{"formula": "Ga₂AlN₂P", "sg": "#44", "xc": "optB88-vdW", "remark": "doubtful: the gap is so narrow that the bands may be inverted", "electron band mass [m₀]": 0.17}
{"formula": "La3CuGe3", "sg": "Imm2", "case": "-2% biaxial strain in the (001) plane", "xc": "MACE-MPA-0 (machine-learned potential)", "V/N [Å3/atom]": 24.4}
{"formula": "WAlO4", "sg": "Cmmm", "xc": "mBEEF", "N(E) within ~0.2 eV of EF [states/eV per atom]": 0.171}
{"formula": "K₃NaN₄Br₂", "sg": "#8", "xc": "PBEsol", "remark": "without LO-TO splitting", "ω_max(Γ) [cm⁻¹]": 1892}
{"formula": "NbVIr2", "sg": "P4/mmm", "xc": "r2SCAN", "V/N [Å3/atom]": 14.7}
{"formula": "MgSn₄Se₅", "sg": "#166", "xc": "PBEsol", "computed Eg [eV]": 0.00}
{"formula": "Ni₂SnSb", "sg": "#166", "case": "constrained to the Au₂SnSb lattice", "xc": "r2SCAN", "N(E) within ~0.2 eV of EF [states/eV per atom]": 0.669, "average vF [10⁵ m/s]": 5.427}
{"formula": "YScV₂O₈", "sg": "#82", "xc": "r2SCAN+D3(BJ)-ATM", "remark": "without LO-TO splitting", "ω_max(Γ) [cm⁻¹]": 845}
{"formula": "ScGaZnO₄", "sg": "#160", "xc": "r2SCAN", "remark": "without LO-TO splitting", "ω_max(Γ) [cm⁻¹]": 665}
{"formula": "SrCaCl2Br2", "sg": "P-1", "xc": "PBEsol", "lowest Γ-point phonon frequency excluding acoustic modes (imaginary reported as negative) [cm⁻¹]": 59.49, "mean electronic dielectric constant ε∞": 3.189, "long-wavelength refractive index n∞ averaged over polarisation directions": 1.786}
{"formula": "CuAgCdSiSe₂Te₂", "sg": "#1", "xc": "MACE-MPA-0 (machine-learned potential)", "bulk modulus [GPa]": 44}
{"formula": "NbRuPt2", "sg": "P4/mmm", "xc": "PET-MAD-S 1.6 (machine-learned potential)", "second-order elastic constant C44 [GPa]": 167.8, "polycrystalline Poisson's ratio ν (Hill average)": 0.238, "longitudinal sound speed in the polycrystalline material [km/s]": 5.201, "transverse sound velocity vt of the polycrystalline aggregate [km/s]": 3.050, "Debye temperature derived from elastic moduli [K]": 407.1}
{"formula": "Rb₂TlKH₄", "sg": "#65", "xc": "LDA", "remark": "without LO-TO splitting", "ω_max(Γ) [cm⁻¹]": 849}
{"formula": "Ba3CoN2O", "sg": "P4/mmm", "xc": "LDA+U", "total magnetic moment per atom [Bohr magnetons per atom]": 0.42}
{"formula": "La3Y2LuSb3Bi3", "sg": "Cm", "xc": "PET-OMAD-S (machine-learned potential)", "bulk modulus [GPa]": 50}
{"formula": "Mo₂PtAu", "sg": "#65", "xc": "OFR2", "N(E) within ~0.2 eV of EF [states/eV per atom]": 0.882, "average vF [10⁵ m/s]": 3.775}
{"formula": "AcLuSe₃", "sg": "#63", "xc": "r2SCAN+rVV10", "V/N [Å3/atom]": 27.6}
{"formula": "NaGaSn", "sg": "#194", "xc": "SevenNet-l3i5 (machine-learned potential)", "remark": "doubtful: it relaxed to a cell whose proportions differ from the given one's by over 8%", "shear modulus (VRH average) [GPa]": 8.64, "Young's modulus (Voigt–Reuss–Hill average) [GPa]": 22.97, "second-order elastic constant C11 [GPa]": 66.26, "second-order elastic constant C12 [GPa]": 33.54, "second-order elastic constant C13 [GPa]": 18.36, "second-order elastic constant C33 [GPa]": 13.73}
{"formula": "CdIr₂Sn₂", "sg": "#164", "xc": "PBEsol+SOC", "N(E) within ~0.2 eV of EF [states/eV per atom]": 0.457}
{"formula": "BiInTe₃", "sg": "#11", "xc": "PBE0-1/3", "remark": "doubtful: the k-mesh, or the interpolation on it, may be too coarse", "computed direct gap Eg,dir [eV]": 1.707}
{"formula": "InGa₃P₃As", "sg": "#160", "case": "-1.5% (0001) biaxial strain, out-of-plane dimension fixed", "xc": "evGW@r2SCAN", "computed direct gap Eg,dir [eV]": 1.499}
{"formula": "K2PtS2", "sg": "Immm", "xc": "PBEsol", "mean electronic dielectric constant ε∞": 5.562, "long-wavelength refractive index n∞ averaged over polarisation directions": 2.358}
{"formula": "In₃Al₃P₂Sb₄", "sg": "#156", "xc": "GAM", "V/N [Å3/atom]": 30.5}
{"formula": "Ta2TiN3", "sg": "P-62c", "xc": "PBEsol", "N(E) within ~0.4 eV of EF [states/eV per atom]": 0.259, "shear modulus (VRH average) [GPa]": 180.9, "Young's modulus (Voigt–Reuss–Hill average) [GPa]": 451.9, "second-order elastic constant C11 [GPa]": 526.4, "second-order elastic constant C12 [GPa]": 213.6, "second-order elastic constant C13 [GPa]": 140.2}